First-principles data

| Compound | Symmetry | System | Theory | Remark | Result | experimental value |
|---|---|---|---|---|---|---|
| Al$_2$ScLaO$_6$(100) surface | Imm2, #44 | d$_{slab}$ = 8.0 Å | PBE | - | calculated band gap 3.00 eV | - |
| rutile-type chromium dioxide(100) surface | - | d$_{slab}$ = 11.0 Å | PBEsol | - | surface energy 1.13 J/m2 | - |
| NbTaVC$_3$ | P3m1, #156 | - | MS2 | - | density of states within about 0.4 eV of the Fermi level 0.421 states/eV per atom | - |
| K$_2$GeAs$_2$ | Ibam, #72 | neutral Li interstitial, 30-atom host supercell, chemical potentials taken from the elemental phases | PBEsol | - | formation energy -0.05 eV | - |
| Sc2AlInN4 | Pmmm | - | LDA | - | formation energy -1.42 eV/atom | - |
| TiHfPbSrO$_6$ | I-4, #82 | - | PBEsol | doubtful: it includes the strain energy of another functional's geometry | energy of mixing from Sr2HfTiO6 and Pb2HfTiO6 in the I4/m structure -1.709 meV/atom | - |
| Pt$_7$Ir | Cmmm, #65 | neutral Pt vacancy (site 2 of 3), 32-site supercell, μ_Pt at the Pt-rich limit | PBE | doubtful: it includes the strain energy of another functional's geometry | formation energy 0.35 eV | - |
| α-tantalum hemicarbide | P-3m1, #164 | - | RPBE | doubtful: it includes the strain energy of another functional's geometry | formation energy -0.63 eV/atom | formation enthalpy = -202.92 kJ/mol (298 K) |
| GaInSe$_2$ | P3m1, #156 | two-dimensional (2D) nanosheet, 2-layer-thick film | LDA | - | cleavage energy 0.16 J/m2 | - |
| GaAlP2 | P-4m2 | neutral H interstitial, 32-atom cell | PBEsol | - | largest shift of a host atom 0.874 Å | - |
| Ge2SSe | - | sheet, under -1.2% of biaxial strain in its plane | PBEsol | - | electron affinity 3.46 eV | - |
| WNbSe$_4$ | Cm, #8 | two-dimensional (2D) nanosheet, 1L nanosheet | PBE+D3(BJ) | - | formation energy -0.57 eV/atom | - |
| YOI | P4/nmm | sheet, 1 layer | PBE0@PBE | - | ionization energy 7.25 eV | - |
| CdAg$_2$Mg(110) surface | Fm-3m, #225 | d$_{slab}$ = 7.0 Å | LDA | - | surface energy 1.22 J/m2 | - |
| VTiO$_4$(100) surface | Cmmm, #65 | d$_{slab}$ = 12.9 Å | PET-OMat-S (machine-learned potential) | - | surface energy 0.28 J/m2 | - |
| In$_2$AgLiTe$_4$ | I-4, #82 | Cd-on-Li substitution, 1/4 substitution | PBEsol | - | calculated widest gap near the Fermi level 0.579 eV; calculated gap between filled and empty levels 0.000 eV | - |